Calculated properties

| formula | method | remark | −ΔE_ads at the most stable site, relative to the free atom [eV] | ETS − E_free atom for penetration through the sheet [eV] | lowest-energy-site energy with respect to bulk lithium [eV] | ΔETS for passing through the sheet (ref. bulk Li) [eV] | lowest-energy-site energy with respect to an adatom on the pristine monolayer [eV] | energy of the penetration transition state referenced to the adatom on the pristine sheet [eV] |
|---|---|---|---|---|---|---|---|---|
| Li on free-standing graphene with a quadruple vacancy formed by removing one C and its three nearest neighbours | r2SCAN+rVV10 | this method missed its lab check | 2.90 | -2.81 | -1.28 | -1.19 | -1.51 | -1.43 |